Simulation summary

formula, symmetry, case, functional, remark, result
Ag3As2O8, "P-1, No. 2", "neutral point defect V_Ag (5-fold site), 26-atom cell, from the pure elements", LDA, doubtful: it includes the strain energy of another functional's geometry, defect formation energy 1.89 eV
B6As5Sb, "Pm, No. 6", -, ωB97X, -, computed largest energy gap near the Fermi level 5.816 eV; computed HOMO-LUMO gap 5.816 eV
MoPt5, "P-62m, No. 189", -, r2SCAN, -, ΔE_f -0.18 eV per atom
Zr3TiFe4H4, Fmm2, -, PBEsol, -, alloy formation enthalpy from the Pmma parent compounds TiFeH and ZrFeH 23.09 meV atom⁻¹; ν_VRH 0.324; polycrystalline longitudinal elastic wave velocity v_l 5.843 km s⁻¹; transverse elastic wave velocity in the polycrystal 2.980 km s⁻¹; Debye temperature from elastic constants 451.4 K
In3GaSe2S2, "Pm, No. 6", "isolated sheet, 1 layer", r2SCAN+D3(BJ), doubtful, ionization energy 6.45 eV
Cs2Pd3S4(110), "Fmmm, No. 69", 10.8 Å film, PET-OMat-S (machine-learned potential), -, surface energy γ 0.63 J/m²
Zr4CuSe4S4, "F-43m, No. 216", -, HSE06, doubtful: it includes the strain energy of another functional's geometry, ΔE_f -1.52 eV per atom
Zr4Ti4Cu3Ag, "I4mm, No. 107", -, PBEsol, -, V/N 17.3 Å3/atom